| crystal | space group | system | functional | result |
|---|---|---|---|---|
| ordered AlP0.25As0.75 | I-42m | - | DFT (PBEsol) | static dielectric constant ε0 11.3 |
| Ga2AlN3 | P3m1 | - | DFT (PBEsol) | a 3.154 angstrom; c 7.725 angstrom; ρ 5.200 g/cm^3; mean NN distance 1.919 angstrom |
| GaB2N2P | I-4m2 | - | DFT (PBEsol) | ρ 4.359 g/cm^3; mean NN distance 1.772 angstrom; a 2.975 angstrom; c 12.94 angstrom; Ga-site bond length averaged over the 4 nearest neighbours 1.921 angstrom |
| LiPt | P-6m2 | - | DFT (PBEsol) | ρ0λ along c 29.90 10⁻¹⁶ Ω m² |
| Na4H3I | Pm-3m | - | PET-OMAD-S (machine-learned potential) | cell volume per atom 22.4 Å³ per atom |
| TaRhW2 | P4/mmm | - | DFT (PBEsol) | ΔEf 0.03 eV atom⁻¹ |
| TiRhAl2 | P3m1 | lattice parameters set to TiAgAl2 values | r2SCAN meta-GGA | electronic DOS in a window of about ±0.2 eV centered on the Fermi energy 0.851 states/eV per atom; avg. Fermi velocity vF 2.670 10⁵ m/s; directionally averaged bare plasma frequency 3.720 eV; ab-plane unscreened plasma frequency 3.942 eV; intraband plasma frequency ωp (E ∥ c) 3.230 eV; direction-averaged ρλ 10.41 10⁻¹⁶ Ω m² |
| ordered Cs0.25K0.75I | Pm-3m | - | DFT (PBEsol) | hole effective mass (harmonic mean over directions) 0.958 m₀; G_VRH 5.40 GPa; Hill-averaged Young's modulus 13.99 GPa; maximum phonon frequency at Γ (simulation cell) 97.20 cm^-1; ΔE_mix vs. Fm-3m KI and Fm-3m CsI 23.30 meV per atom; Poisson's ratio (Voigt–Reuss–Hill average) 0.295 |